Simulation summary

* amorphous In-Zn oxide (In:Zn = 1:5), Zn atom (bonded to 4 O; 3.10 Å from the defect) at interstitial H (charge -1; as H on metal; nearest metals Zn at 1.7 Å, Zn at 1.7 Å, Zn at 2.9 Å, Zn at 3.1 Å and Zn at 3.2 Å): HSE06 on r2SCAN geometries (remark: such values missed their lab check; a learned potential made the glass; usually not the lowest form at this charge) ⁶⁷Zn NQCC (C_Q) 22.5 MHz
* amorphous oxide of Ga and Zn in the atomic ratio 1:5, Zn atom (bonded to 5 O; 3.64 Å from the defect) at interstitial H (charge -1; as a hydroxyl; nearest metals Zn at 2.5 Å, Zn at 2.5 Å, Zn at 3.3 Å, Zn at 3.4 Å and Zn at 3.6 Å): HSE06 on r2SCAN geometries (remark: such values missed their lab check; a learned potential made the glass; it may ionize in a larger cell; metals trap two of the electrons, and in HSE06 such forms are almost never as stable as charge +1) ⁶⁷Zn NQCC (C_Q) -31.2 MHz
* amorphous oxide of In and Zn in the atomic ratio 1:3, Zn atom (bonded to 4 O at 1.99 to 2.10 Å), quenched structure 5, no defects: r2SCAN meta-GGA (remark: such values missed their lab check; a learned potential made the glass; the sign means little, as η is near 1) ⁶⁷Zn NQCC (C_Q) -15.8 MHz, electric field gradient asymmetry parameter 0.97
* amorphous oxide of Ga and Zn in the atomic ratio 1:2, Zn atom (bonded to 4 O; 3.80 Å from the defect) at an O vacancy (charge 0; the missing O was bonded to 1 Ga and 2 Zn; nearest metals Zn at 1.3 Å, Ga at 1.6 Å, Zn at 1.7 Å, Zn at 3.4 Å and Ga at 3.5 Å): LAK on r2SCAN geometries (remark: such values missed their lab check; a learned potential made the glass) ⁶⁷Zn NQCC (C_Q) 24.2 MHz